{"formula": "Hf₂N", "sg": "Pnnm", "xc": "r2SCAN meta-GGA", "D(E) averaged from about 0.2 eV below to about 0.2 eV above EF [states/eV per atom]": 0.389}
{"formula": "KSr₂Ca₃", "sg": "P4/mmm", "xc": "r2SCAN meta-GGA", "D(E) averaged from about 0.2 eV below to about 0.2 eV above EF [states/eV per atom]": 1.104}
{"formula": "Ta₂Rh", "sg": "I4/mcm", "xc": "MS-PBEl", "D(E) averaged from about 0.2 eV below to about 0.2 eV above EF [states/eV per atom]": 0.735}
{"formula": "Ni₂CuIn", "sg": "I4/mmm", "xc": "N12", "D(E) averaged from about 0.2 eV below to about 0.2 eV above EF [states/eV per atom]": 0.344, "mean Fermi speed [10⁵ m/s]": 7.057, "Drude plasma energy ħω_p averaged over directions [eV]": 6.168, "ħω_p,ab [eV]": 5.335, "Drude plasma frequency for light polarized along c [eV]": 7.563, "ρ0λ averaged over transport directions [10⁻¹⁶ Ω m²]": 9.883}
{"formula": "WN", "sg": "Cm", "xc": "HSE06 hybrid DFT", "D(E) averaged from about 0.2 eV below to about 0.2 eV above EF [states/eV per atom]": 0.090}
{"formula": "Pd₂CuSn₄", "sg": "R3̄m", "case": "at 3 GPa", "xc": "BEEF-vdW", "D(E) averaged from about 0.2 eV below to about 0.2 eV above EF [states/eV per atom]": 0.390}
{"formula": "TiVTa₂C₄", "sg": "P2/m", "xc": "HSE06 hybrid DFT", "D(E) averaged from about 0.2 eV below to about 0.2 eV above EF [states/eV per atom]": 0.308}
{"formula": "CaMgScIn", "sg": "F4̄3m", "xc": "HSE06 hybrid DFT", "D(E) averaged from about 0.2 eV below to about 0.2 eV above EF [states/eV per atom]": 0.463, "mean Fermi speed [10⁵ m/s]": 4.408, "G_VRH [GPa]": 30.57, "isotropic Young's modulus in the Voigt–Reuss–Hill (VRH) scheme [GPa]": 75.18, "c11 [GPa]": 65.81, "c12 [GPa]": 36.59}
{"formula": "W5MoSi2", "sg": "P-4m2", "case": "on the lattice of V5MoSi2", "xc": "r2SCAN+SOC", "D(E) averaged from about 0.2 eV below to about 0.2 eV above EF [states/eV per atom]": 0.360}
{"formula": "HfMo₃C₂N₂", "sg": "P3̄m1", "xc": "r2SCAN meta-GGA", "D(E) averaged from about 0.2 eV below to about 0.2 eV above EF [states/eV per atom]": 0.248}
{"formula": "RhNi2Ag3", "sg": "P4/mmm", "case": "on the lattice of RhNi2Zn3", "xc": "TM", "D(E) averaged from about 0.2 eV below to about 0.2 eV above EF [states/eV per atom]": 1.158, "near-EF spin polarization [%]": -51.30, "maximum site-projected spin moment [μB]": 0.565}
{"formula": "TiTaCu₂", "sg": "P6̄m2", "xc": "TM", "remark": "doubtful: the cell isn't fully relaxed", "D(E) averaged from about 0.2 eV below to about 0.2 eV above EF [states/eV per atom]": 1.024, "mean Fermi speed [10⁵ m/s]": 2.467}
{"formula": "Cu₂Ge₂STe₃", "sg": "R3m", "xc": "optB88-vdW", "remark": "doubtful", "D(E) averaged from about 0.2 eV below to about 0.2 eV above EF [states/eV per atom]": 0.528}
{"formula": "Ru₂Al₃", "sg": "I4/mmm", "xc": "PBEsol+SOC", "D(E) averaged from about 0.2 eV below to about 0.2 eV above EF [states/eV per atom]": 0.282}
{"formula": "HfTaWMo", "sg": "Cmm2", "case": "on the lattice of TiTaWMo", "xc": "r2SCAN meta-GGA", "D(E) averaged from about 0.2 eV below to about 0.2 eV above EF [states/eV per atom]": 0.876, "mean Fermi speed [10⁵ m/s]": 4.764, "Drude plasma energy ħω_p averaged over directions [eV]": 7.099, "ρ0λ averaged over transport directions [10⁻¹⁶ Ω m²]": 6.647}
{"formula": "Ti₂Ir", "sg": "I4/mmm", "xc": "r2SCAN meta-GGA", "D(E) averaged from about 0.2 eV below to about 0.2 eV above EF [states/eV per atom]": 0.388, "mean Fermi speed [10⁵ m/s]": 4.753, "Drude plasma energy ħω_p averaged over directions [eV]": 4.002, "ħω_p,ab [eV]": 4.349, "Drude plasma frequency for light polarized along c [eV]": 3.196, "ρ0λ averaged over transport directions [10⁻¹⁶ Ω m²]": 15.19}
{"formula": "SrCr2C2", "sg": "I4/mmm", "case": "-0.5% biaxial strain in the (001) plane", "xc": "r2SCAN+rVV10", "D(E) averaged from about 0.2 eV below to about 0.2 eV above EF [states/eV per atom]": 0.548, "near-EF spin polarization [%]": 31.16, "maximum site-projected spin moment [μB]": 1.711}
{"formula": "V2Mo", "sg": "I4/mmm", "xc": "r2SCAN+SOC", "D(E) averaged from about 0.2 eV below to about 0.2 eV above EF [states/eV per atom]": 1.174, "mean Fermi speed [10⁵ m/s]": 3.993}
{"formula": "Sr₂CuO₂F₂", "sg": "I4/mmm", "xc": "vdW-DF2", "D(E) averaged from about 0.2 eV below to about 0.2 eV above EF [states/eV per atom]": 0.111}
{"formula": "LaPdGaZn", "sg": "R3m", "xc": "TASK", "D(E) averaged from about 0.2 eV below to about 0.2 eV above EF [states/eV per atom]": 0.752, "mean Fermi speed [10⁵ m/s]": 4.393}
{"formula": "V₂Ta₃", "sg": "R3̄m", "xc": "HSE06 hybrid DFT", "D(E) averaged from about 0.2 eV below to about 0.2 eV above EF [states/eV per atom]": 0.958, "G_VRH [GPa]": 54.33, "isotropic Young's modulus in the Voigt–Reuss–Hill (VRH) scheme [GPa]": 149.4, "c11 [GPa]": 259.4, "c12 [GPa]": 163.7, "c13 [GPa]": 164.5}
{"formula": "bct In", "case": "+3% biaxial strain in the (100) plane", "xc": "HISS", "D(E) averaged from about 0.2 eV below to about 0.2 eV above EF [states/eV per atom]": 0.379, "mean Fermi speed [10⁵ m/s]": 17.66}
{"formula": "HfSi", "sg": "P6₃/mmc", "xc": "DFT (PBEsol)", "D(E) averaged from about 0.2 eV below to about 0.2 eV above EF [states/eV per atom]": 0.161, "energy per atom referenced to the Pnma structure [meV/atom]": 766.0}
{"formula": "Sr₃ZnGe₃Si₂", "sg": "P6̄2m", "xc": "HSE06 hybrid DFT", "D(E) averaged from about 0.2 eV below to about 0.2 eV above EF [states/eV per atom]": 0.277}